compound & system & method & remark & core-level Mg 2p3/2 binding energy (from the vacuum level of the adsorbate-free surface, calibrated to one measured line) [eV] \\
\hline
clean (100)-oriented MgO surface & surface Mg atom (bonded to 5 O, and to O of the adsorbate; level with the adsorbate-free surface's top heavy atom; one of 2 alike) beside intact adsorbed H2O2, surface coverage 0.71 nm⁻² & HSE06 ΔSCF on r2SCAN+rVV10 geometries & its calibration, in a metal, may not carry over & 54.04 \\